First-principles data

* initially bare W(110), then modified (added H: 28.3 per nm²), recoil ejection of WH from the surface, kick along the outward normal to the group WH as a whole, which has 10 W-W and 4 W-H bonds to the surface and whose W lies 1.73 Å below the highest atom, 0.85 nm² cell at 0 K, one trajectory after a recoil of 11.28 eV, the departing fragment being the kicked atoms with any ligands that hung on them, less any that have broken away: r²SCAN molecular dynamics normal-component kinetic energy of the leaving fragment at 178.2 fs 0.66 eV, normal-component kinetic energy of the leaving fragment at 249.14 fs 0.35 eV, normal-component kinetic energy of the leaving fragment at 332.56 fs 0.34 eV, normal-component kinetic energy of the leaving fragment at 420.19 fs 0.29 eV
* slab of Si(100)-(2×1) with each dimer atom capped by one H and HCl subsequently added at an areal density of 5.1 nm⁻², recoil ejection of Cl from the surface, kick along the outward normal to the Cl atom, which has 1 Cl-Si bond to the surface and is outermost, 1.18 nm² cell at 0 K, one trajectory after a recoil of 4.585 eV, the departing fragment being the kicked atoms with any ligands that hung on them, less any that have broken away: r²SCAN molecular dynamics normal-component kinetic energy of the leaving fragment at 10.37 fs 4.02 eV, normal-component kinetic energy of the leaving fragment at 22.62 fs 2.83 eV, normal-component kinetic energy of the leaving fragment at 38.02 fs 1.50 eV, normal-component kinetic energy of the leaving fragment at 60.02 fs 0.28 eV, normal-component kinetic energy of the leaving fragment at 123.82 fs 0.05 eV, normal-component kinetic energy of the leaving fragment at 233.82 fs 0.20 eV
* rearranged form of bare monoclinic HfO2(001), then modified (O replaced by S: 2.8 per nm²), recoil ejection of Hf from the surface, kick along the outward normal to the Hf atom, which has 4 Hf-O and 2 Hf-S bonds to the surface and lies 1.16 Å below the highest atom, 1.06 nm² cell at 0 K, one trajectory after a recoil of 16.98 eV, the departing fragment being the kicked atoms with any ligands that hung on them, less any that have broken away: r²SCAN molecular dynamics normal-component kinetic energy of the leaving fragment at 117.97 fs 2.59 eV, normal-component kinetic energy of the leaving fragment at 154.83 fs 1.35 eV, normal-component kinetic energy of the leaving fragment at 209.59 fs 0.57 eV, normal-component kinetic energy of the leaving fragment at 270.78 fs 0.72 eV, normal-component kinetic energy of the leaving fragment at 321.13 fs 1.00 eV